formula  symmetry  system  method  remark  highest zone-center phonon frequency [cm⁻¹]
ZrTi2AgN  P4/mmm  -1% axial strain in the [110] direction  PET-OMAD-S (machine-learned potential)  without LO-TO splitting  649
KRbNa2ZrTe4  P2  -  SevenNet-l3i5 (machine-learned potential)  without LO-TO splitting  225
Zr2Te  P6_3/mmc  -  optPBE-vdW  without LO-TO splitting  228
Au5InSb  P4/mmm  -  PBEsol  without LO-TO splitting  141
HfPtAg  I4mm  -  HSE06  without LO-TO splitting  185
Ge3TiO8  P2/m  -  PET-OMAD-S (machine-learned potential)  without LO-TO splitting  802
monoclinic Ba2BiSbO6  -  +2% axial strain in the [100] direction  r2SCAN  without LO-TO splitting  678
gamma-MoC  -  (10-10) in-plane biaxial strain of +2%  HSE06  without LO-TO splitting  600